Calculated properties

According to HSE06, rhombohedral TlIn₂PuI₆ (R3) has a calculated least direct gap of 2.04 eV. At the r2SCAN+rVV10 level, monoclinic C₄H₁₀CdN₆OS₂ (P2/c) shows a shear modulus of 7.1 GPa, a Young's modulus of 18.8 GPa, a Poisson ratio of 0.32, a density of 2.07 g/cm³, a hydrostatic bulk modulus of 15.8 GPa and a universal anisotropy index of 1.1. According to HSE06, monoclinic BaCaGaGeN (P2₁/m) has a calculated least direct gap of 0.81 eV, a calculated band gap with spin-orbit coupling of 0.29 eV and a calculated least direct gap with spin-orbit coupling of 0.82 eV. At the r2SCAN+U shifted to the HSE06 gap level, CsLiMoF6 (C2) shows a refractive index at long wavelengths of 1.50, an electronic permittivity of 2.25, a refractive index at 589 nm of 1.51, a birefringence at long wavelengths of 0.030, a birefringence at 589 nm of 0.032 and an onset of direct absorption at 1 per μm of 5.44 eV. According to r2SCAN+U, rhombohedral Pu₂Br₄F (R-3m) has a reflectance (450 nm) of 16 %, a reflectance (550 nm) of 14 %, a reflectance (633 nm) of 13 % and a reflectance (650 nm) of 13 %. According to r²SCAN, tetragonal ordered CaPt₂Ga₀.₅Al₁.₅ (P-4m2) has a volume of 18.7 Å³/atom. At the r²SCAN level, orthorhombic PdGe₂ (Pnnm) shows an elastic constant (C44) of 25.9 GPa, an elastic constant (C55) of 71.7 GPa and an elastic constant (C66) of 59.6 GPa. At the r2SCAN+U level, orthorhombic MgV₂O₅ (Cmcm) shows a Curie Weiss temperature of -1.8 K.